[r²SCAN on HSE06 geometries] wurtzite GaN in P63mc, Mn on Ga's site next to Sn on Ga's site, charge +1, spin 2, about C1 symmetry, nucleus: Ga with 4 N at 1.94 to 1.95 Å, 3.18 Å from the atom with the most spin (remark: the isotropic part lacks core polarization; in a test radical the isotropic part was over 25% off the all-electron value): isotropic ⁶⁹Ga hyperfine coupling a = 19.9 MHz, axial ⁶⁹Ga hyperfine coupling b (A∥ = a + 2b) = 1.32 MHz